Calculated properties

compound, system, method, remark, "change in adsorbate binding energy from the clean surface (positive = weakened, negative = strengthened) [eV]"
Cl-precovered Mo(110) (8.0 Cl per nm²) with adsorbed MoOCl₄, A = 1.12 nm², optB88-vdW//rev-vdW-DF2, "the same calculation in rev-vdW-DF2 missed its lab check on clean surfaces; the layer rearranges into a higher form than its reference, and a lower one may exist; an adsorbed state may be short-lived; it may split as it lands; it binds differently on the clean surface", 4.55
HF adsorbed on Ru(0001) with a precoverage of 3.9 CO nm⁻², A = 1.02 nm², optB88-vdW//rev-vdW-DF2, the same calculation in rev-vdW-DF2 missed its lab check on clean surfaces; it binds differently on the clean surface, -0.18
Ti(N(CH3)2)4 adsorbed on Si-terminated C54-TiSi2(111) precovered with 8.8 Si per nm², A = 1.82 nm², RPBE//rev-vdW-DF2, the same calculation in rev-vdW-DF2 missed its lab check on clean surfaces; the search may have missed a lower arrangement of the layer; it binds differently on the clean surface, -0.21
adsorbed SiHI₂ on the Si-terminated (111) surface of CoSi₂ at a preadsorbed Si coverage of 16.1 atoms nm⁻², A = 1.12 nm², r²SCAN+rVV10//rev-vdW-DF2, the same calculation in rev-vdW-DF2 missed its lab check on clean surfaces; an adsorbed state may be short-lived, 0.38